When the nitrogen-scandium pair (N_i–Sc_Al) in wurtzite AlN (charge +2, spin 1/2, about Cs symmetry, nucleus: Al with 4 N at 1.83 to 1.93 Å, 1.93 Å from the atom with the most spin, mean of 2 alike) is calculated with DD-PBE0 on HSE06 geometries, the aluminum-27 nuclear quadrupole coupling eQV_zz/h is 19.2 MHz and the spin-up minus spin-down electron count in the atom's Voronoi cell is 0.029 electrons. We ran hybrid DFT (HSE06) on the zinc-carbon pair (Zn_Al–C_Al) in alpha-Al2O3 (charge +3, spin 3/2, about C3 symmetry, nucleus: Al with 6 O at 1.84 to 2.00 Å, 1.86 Å from the atom with the most spin, mean of 3 alike) (remark: a state with opposed spins is lower; the ground state is unsure) and found that its aluminum-27 nuclear quadrupole coupling eQV_zz/h is 2.21 MHz, its electric field gradient asymmetry parameter is 0.68, its spin-up minus spin-down electron count in the atom's Voronoi cell is -0.005 electrons, its integrated s spin density inside the atomic PAW sphere is -0.002 electrons and its p-orbital spin population in the atom's PAW sphere is -0.004 electrons.